Simulation summary

VNiAl [Cmcm] by PBEsol+DMFT at 600 K with a fixed double counting, paramagnetic -> gap in the paramagnetic DMFT spectral function 0.0 eV, effective mass enhancement from dynamical mean-field theory 1.31, DMFT electronic specific heat coefficient per formula unit 7.9 mJ/(mol K²), max. local √⟨m_z²⟩ (DMFT) 1.90 μB, largest PM-state long-lived site magnetic moment along one axis calculated with DMFT 0.30 μB